Computed values

Si(110):H (1 H per top Si) + 0.8 HCl/nm², recoil ejection of SiCl from the surface, COM kick to SiCl along the outward normal, E_recoil = 10.49 eV, 3 Si-Si bonds to slab, group's Si at depth 2.59 Å from topmost atom, A_cell = 1.25 nm², T = 0 K, one run by r2SCAN molecular dynamics → force on the SiCl group directed back towards the surface at 120.4 fs 0.44 eV/Å, force on the SiCl group directed back towards the surface at 182 fs 0.14 eV/Å